DFT results

Crystal	Symmetry	System	Functional	Remark	Result
Ge/GaSb₀.₃₁₂₅As₀.₆₈₇₅ interface (substrate: GaAs(110))	-	-	HSE06 with spin–orbit coupling	this method failed a lab check: barrier for electrons	CBM of GaSb0.3125As0.6875 relative to Ge 0.107 eV
Nb6CN2	P312	partner: Mg(0001)	r²SCAN+rVV10	-	r2SCAN+rVV10 work of adhesion W_ad with Mg(0001) 3.25 J m⁻²
InSb₀.₁₂₅As₀.₈₇₅/In₀.₃₇₅Al₀.₆₂₅As₀.₈₁₂₅Sb₀.₁₈₇₅ interface (substrate: GaSb(001))	-	-	HSE06 with spin–orbit coupling	-	CBM of In0.375Al0.625As0.8125Sb0.1875 relative to InSb0.125As0.875 0.763 eV; VBM of InSb0.125As0.875 relative to In0.375Al0.625As0.8125Sb0.1875 0.128 eV; computed E_g(InSb0.125As0.875) 0.135 eV; computed E_g(In₀.₃₇₅Al₀.₆₂₅As₀.₈₁₂₅Sb₀.₁₈₇₅) 1.03 eV
cubic KMgF₃(100) on top of cubic MgAl₂O₄(100)	-	-	r²SCAN+rVV10	-	closest atomic contact across the interface 1.84 Å
GdSi on BeTe(001)	-	-	DFT (r2SCAN)	-	interface energy per unit area -0.0318 J m⁻²
olivine-type BeAl₂O₄(101)/cubic Si(100) heterostructure	-	-	r²SCAN+rVV10 with HSE06 band edges	-	VBM of BeAl₂O₄ relative to Si -4.23 eV; CBM of BeAl₂O₄ relative to Si 3.06 eV
cubic SrSe(100)/anti-K2NiF4-type Ca₄P₂O(001) heterostructure	-	-	r²SCAN+rVV10 with HSE06 band edges	-	VBM of SrSe relative to Ca₄P₂O -0.857 eV; CBM of SrSe relative to Ca₄P₂O 0.0468 eV
monolayer MoTe2 on As(0001)	-	-	r²SCAN+rVV10	-	unrelaxed separation energy per unit area 0.274 J m⁻²; interface distance d 3.61 Å; WF of the contact 4.28 eV; vacuum level (VL) shift due to the added sheet -0.111 eV
rhombohedral Bi₂Te₂S(0001) on top of α-Li₂O(111)	-	-	r²SCAN+rVV10	-	work of separation 0.284 J m⁻²; closest atomic contact across the interface 2.87 Å; interface dipole potential 0.533 eV
AlN/Al₀.₉₃₇₅In₀.₀₆₂₅N interface (substrate: GaN(0001))	-	-	HSE06 with spin–orbit coupling	-	CBM of Al0.9375In0.0625N relative to AlN -0.404 eV; computed E_g(AlN) 5.08 eV; computed E_g(Al0.9375In0.0625N) 4.72 eV
hexagonal Ru(101̄0) on top of monoclinic AlGa₃N₄(010) [wurtzite (11-20)]	-	-	r²SCAN+rVV10	this method failed a lab check: work of separation	work of separation 2.49 J m⁻²
NH₄Lu₂Be₂F₁₁	R3	-	DFT (r2SCAN)	-	computed energy band gap 7.1 eV
hexagonal Ti(101̄0) on top of cubic TiN(100)	-	-	r²SCAN+rVV10	-	work of separation 3.60 J m⁻²; closest atomic contact across the interface 2.01 Å; interfacial contact potential 1.14 eV
NiCuAl₃	P3̄m1	partner: Al(111)	r²SCAN+rVV10	-	r2SCAN+rVV10 work of adhesion W_ad with Al(111) 2.12 J m⁻²; wetting ratio with the aluminum (111) surface calculated using r2SCAN with the rVV10 van der Waals correction 0.96; Al(111) interface energy σ_int from r2SCAN+rVV10 0.71 J m⁻²
Mn₅B₆(101) surface	Cmmm	-	DFT (r2SCAN)	-	E_surf 2.4 J m⁻²
B2 YRh	Pm-3m	(110) surface	DFT (r2SCAN)	-	vacuum work function 3.6 eV
face-centered cubic Ac(110) on top of rhombohedral B(112̄0), lattice match 2	-	-	r²SCAN+rVV10	-	closest atomic contact across the interface 2.65 Å; interface dipole potential -0.998 eV
cubic Li₂Te(111)/hexagonal CdS(101̄0) heterostructure	-	-	r²SCAN+rVV10 with HSE06 band edges	-	VBM of Li₂Te relative to CdS 0.255 eV; CBM of Li₂Te relative to CdS 0.983 eV
cubic CdTe(100)/monoclinic CuNbO₃(110) heterostructure	-	-	r²SCAN+rVV10 with HSE06 band edges	-	VBM of CdTe relative to CuNbO₃ 1.17 eV; CBM of CdTe relative to CuNbO₃ 0.217 eV
Y2Nb3Si4	Pnma	-	DFT (r2SCAN)	-	ρ 5.80 g cm⁻³; energy above the convex hull of competing phases -68 meV/atom; energy of cohesion 6.00 eV per atom; D(E_F) 0.33 per eV per atom
YHf₇TaAl₃	P4mm	-	DFT (r2SCAN)	-	volume 21 Å^3/atom
zircon-type HfSiO₄(101)/cubic ZnSe(110) heterostructure	-	-	r²SCAN+rVV10 with HSE06 band edges	-	VBM of HfSiO₄ relative to ZnSe -2.52 eV; CBM of HfSiO₄ relative to ZnSe 2.43 eV
Fm-3m Ir(110) on Fm-3m HfN(100), fit 2	-	-	r²SCAN+rVV10	-	work of separation 4.13 J m⁻²; closest atomic contact across the interface 2.12 Å; interfacial contact potential 2.96 eV
Cr(110) coating on Ti₂N(101)	-	-	r²SCAN+rVV10	-	work of separation 3.21 J m⁻²; adhesion energy W_ad (capped at twice the metal's surface energy) 3.21 J m⁻²; wetting angle θ 88.6 deg; interface spacing 1.96 Å
hexagonal AlN(112̄0)/cubic BeSe(110) heterostructure	-	-	r²SCAN+rVV10 with HSE06 band edges	-	VBM of AlN relative to BeSe -2.21 eV; CBM of AlN relative to BeSe 0.0937 eV
cubic LiBr(100) on top of cubic CuCl(100)	-	-	r²SCAN+rVV10	-	work of separation 0.408 J m⁻²; closest atomic contact across the interface 2.61 Å; interface dipole potential -0.157 eV
R-3m PtCoO2(0001) on P63/mcm Zr5Al3C(0001)	-	-	r²SCAN+rVV10	-	work of separation 6.59 J m⁻²; closest atomic contact across the interface 2.35 Å; interfacial contact potential 1.24 eV
Pm-3m LuPd(110) on P63mc AlN(10-10)	-	-	r²SCAN+rVV10	this method failed a lab check: work of separation	work of separation 2.10 J m⁻²
Mo(110) coating on baddeleyite-type HfO₂(001)	-	-	r²SCAN+rVV10	this method failed a lab check: a work of adhesion's change between two substrates	work of separation 2.21 J m⁻²; adhesion energy W_ad (capped at twice the metal's surface energy) 2.21 J m⁻²; wetting angle θ 110 deg
tetragonal CuAl₂(101) contact on B1 MgO(100), lattice match 2	-	-	r²SCAN+rVV10 with HSE06 band edges	this method failed a lab check: a barrier's change between two metals on one substrate	electron barrier height 3.08 eV; hole barrier height 3.61 eV
cubic CsF(100) on top of rhombohedral GaBO₃(101̄1)	-	-	r²SCAN+rVV10	-	work of separation 0.765 J m⁻²; closest atomic contact across the interface 1.85 Å; interface dipole potential -1.93 eV
cubic Si(111)/trigonal MgAl₂C₂(0001) heterostructure	-	-	r²SCAN+rVV10 with HSE06 band edges	-	VBM of Si relative to MgAl₂C₂ 0.285 eV; CBM of Si relative to MgAl₂C₂ -1.13 eV